Within r2SCAN+rVV10, orthorhombic scandium magnesium antimonide Sc4MgSb5 (space group #71) is found to have an EFG tensor eigenvalue V_zz for Mg of -0.31 ×10²¹ V/m², a Mg quadrupolar asymmetry parameter η_Q of 0.24, an abs(C_Q) for Mg of 1.49 MHz and a highest nuclear quadrupole resonance frequency of magnesium of 0.443 MHz. Within r2SCAN+rVV10, VSe2 (space group C2/m) is found to have an EFG tensor eigenvalue V_zz for V of -2.83 ×10²¹ V/m², a V quadrupolar asymmetry parameter η_Q of 0.22, an abs(C_Q) for V of 3.56 MHz, a highest nuclear quadrupole resonance frequency of vanadium of 0.759 MHz, an EFG tensor eigenvalue V_zz for Se of -10.3 ×10²¹ V/m² and a Se quadrupolar asymmetry parameter η_Q of 0.13.